DFT results

Ge2 Si3 Sn1 in Imm2, No. 44 by GW (G₀W₀@PBE) → calculated energy gap 0.66 eV